Simulation summary

When V_Si + 4 H near the Si<sub>4</sub>O<sub>5</sub>N<sub>2</sub>/Si(001) interface (Si side of interface 1, d = 3.4 Å) is calculated with r2SCAN meta-GGA (remark: one site in one model; a nearby site is lower; a lower state of another sort isn't counted; not checked against measurements), the binding energy (positive if bound) relative to 4 separate atoms of interstitial H 5.5 Å into the Si (Fermi level at the CBM of Si) is 8.59 eV.